First-principles data

With r2SCAN50, we obtain for a neutral argon interstitial (Ar(i)) in Y6RuI10 [P-1] (34-atom supercell) (remark: doubtful) a calculated widest band gap in the vicinity of the Fermi level of 2.663 eV.
With PBEsol, we obtain for the (010) surface of LuSeO3F [P21/m] (10.3 Å film) an electron affinity χ of 3.15 eV.
With PBEsol, we obtain for a (010)-oriented film of MgPdF4 (thickness ≈ 13 Å, indexed as {110} in the underlying tetragonal cell) a length of lattice vector a of 3.376 Å, a b of 6.621 Å, a mean nearest-neighbour distance of 1.989 Å and a thickness between the outermost atoms of 12.28 Å.
With r²SCAN, we obtain for a (110)-oriented film of Co2PtNi2 (film thickness ~7 Å, plane indexed on the ordered lattice) a calculated bandgap of 0.00 eV.